Calculated properties

We ran MACE-MPA-0 (machine-learned potential) on SrCu<sub>3</sub>Ga intermetallic (I4mm) and found that its second-order elastic constant C<sub>44</sub> is 10.81 GPa, its Poisson's ratio (Voigt–Reuss–Hill average) is 0.377, its polycrystalline longitudinal sound velocity is 3.444 km/s, its transverse sound velocity v<sub>t</sub> of the polycrystalline aggregate is 1.530 km/s and its θ<sub>D</sub> from the mean sound velocity is 193.0 K.

When Ca2MgNSb (P4/mmm) is calculated with optPBE-vdW (remark: without LO-TO splitting), the highest-frequency Γ mode without LO–TO splitting is 439 cm^-1.

When CsAgZnTe2 (I-4m2) is calculated with BLYP, the hole conductivity effective mass (directional harmonic mean) is 0.392 m₀.

When SrGaPO (P3m1) is calculated with GGA-PBEsol, the θ<sub>D</sub> from the mean sound velocity is 371.9 K.

When ordered Cd<sub>0.5</sub>Zn<sub>0.5</sub>SiSb<sub>0.5</sub>P<sub>1.5</sub> (P1) is calculated with LDA, the average volume per atom is 21.2 Å^3/atom.

When the lithium gold sulfide LiAuS (Cmme) is calculated with r²SCAN, the maximum zone-centre vibrational frequency of the computational cell is 379.3 cm^-1.

When YLu<sub>3</sub>Sb<sub>2</sub>Te<sub>2</sub> (Cm) is calculated with r²SCAN, the lowest zone-centre optic mode frequency (negative when imaginary) is 63.14 cm^-1.

When MgCd<sub>2</sub>S<sub>2</sub>Se (Imm2) is calculated with LDA, the average volume per atom is 24.2 Å^3/atom.

When the tantalum rhodium boride TaRh<sub>2</sub>B<sub>4</sub> (Immm) (under uniaxial strain of +1.5% in the [001] direction) is calculated with r²SCAN, the distance from B to its farthest first-shell neighbor is 1.847 Å and the average lateral strain is -0.430 %.

When In3Sn (Pm-3m) is calculated with N12-SX, the calculated bandgap energy is 0.00 eV. Experimentally, In3Sn (I4/mmm) has a band gap of 0 eV (a metal, no gap).

When Sc2SiGeS6 (R3) is calculated with optPBE-vdW, the formation enthalpy is -1.29 eV atom⁻¹.

When the cesium gold iodide Cs<sub>3</sub>Au<sub>2</sub>I (Immm) is calculated with DD-r²SCANH, the calculated bandgap energy is 4.32 eV.

When V4N3 (I4/mmm) is calculated with HSE06, the average volume per atom is 9.1 Å^3/atom.

When ordered InSe<sub>0.25</sub>S<sub>0.75</sub> (Cm) (ε<sub>biax</sub> = -1% in the (100) plane) is calculated with r²SCAN+D3(BJ), the lowest zone-centre optic mode frequency (negative when imaginary) is 45.72 cm^-1.

When ordered Mg<sub>0.5</sub>Zn<sub>0.5</sub>RbF<sub>3</sub> (Fm-3m) is calculated with r²SCAN, the calculated minimum vertical band gap is 6.587 eV.

We ran r²SCAN+D3(BJ)-ATM+SOC on Rb<sub>2</sub>ScInI<sub>4</sub>Br<sub>2</sub> (P-1) and found that its alloy formation enthalpy from the R-3 parent compounds Rb<sub>2</sub>ScInI<sub>6</sub> and Rb<sub>2</sub>ScInBr<sub>6</sub> is -9.090 meV/atom.

We ran GGA-PBEsol on ordered BaSe<sub>0.25</sub>Te<sub>0.75</sub> (Pmmm) (ε<sub>biax</sub> = -1.6% in the (001) plane) and found that its strain energy E<sub>s</sub> is 4.184 meV/atom and its mean biaxial stress (tension positive) is -1.068 GPa.

When WCo<sub>2</sub>Al<sub>3</sub> intermetallic (P4/mmm) is calculated with PET-OMAD-S (machine-learned potential) (remark: without LO-TO splitting), the highest-frequency Γ mode without LO–TO splitting is 398 cm^-1.

We ran r²SCAN on ordered Pd<sub>2</sub>Si<sub>0.5</sub>Ge<sub>0.5</sub> (Imma) (remark: without LO-TO splitting) and found that its highest-frequency Γ mode without LO–TO splitting is 402 cm^-1.

When MgSc<sub>2</sub>Pd<sub>3</sub> intermetallic (P4/mmm) (under 2.5 GPa) is calculated with GGA-PBEsol, the calculated bandgap energy is 0.00 eV.

We ran HSE06@PBE on cubic perovskite CsHgF3 (Pm-3m) (-1.2% biaxial strain in the (111) plane) and found that its calculated minimum vertical band gap is 4.987 eV.

We ran optB88-vdW on the scandium lead tin oxide Sc<sub>2</sub>PbSnO<sub>6</sub> (R3) and found that its average volume per atom is 13.2 Å^3/atom.

When the strontium gold oxide SrAuO<sub>2</sub> (C2/m) is calculated with WC, the calculated minimum vertical band gap is 1.753 eV.

We ran r²SCAN+D4 on the rubidium thallium fluoride Rb<sub>4</sub>TlF<sub>5</sub> (I4) and found that its calculated minimum vertical band gap is 5.155 eV.

We ran GW (G₀W₀@r²SCAN) on Pb2STe (R-3m) and found that its calculated minimum vertical band gap is 0.996 eV.

We ran GGA-PBEsol on HfAuCu intermetallic (P4/nmm) and found that its average volume per atom is 16.4 Å^3/atom.

When ordered Na<sub>0.5</sub>Li<sub>0.5</sub>O (P6<sub>3</sub>/mmc) is calculated with HSE06, the calculated minimum vertical band gap is 3.590 eV.

When the cadmium zinc sulfide Cd<sub>2</sub>ZnS<sub>3</sub> (P6<sub>3</sub>mc) is calculated with GGA-PBEsol, the formation enthalpy is -0.68 eV atom⁻¹.

We ran GGA-PBEsol on the barium zinc germanide BaZnGe<sub>3</sub> (I4mm) and found that its bulk elastic modulus is 60 GPa.

When NaGaSSe (I2<sub>1</sub>2<sub>1</sub>2<sub>1</sub>) is calculated with SevenNet-0 (machine-learned potential), the formation enthalpy is -0.90 eV atom⁻¹.

When LiNbRhTl intermetallic (F-43m) is calculated with mBJ, the calculated bandgap energy is 0.76 eV.

We ran r²SCAN on KMg<sub>4</sub>SbBi<sub>2</sub> (P4/mmm) (remark: without LO-TO splitting) and found that its highest-frequency Γ mode without LO–TO splitting is 269 cm^-1.